First-principles data

compound; space group; functional; remark; mixing energy relative to Sr2Ir and Sr2Ru in the Fm-3m structure [meV per atom]
Sr8RuIr3; No. 221; LAK; doubtful: it includes the strain energy of another functional's geometry; -4.731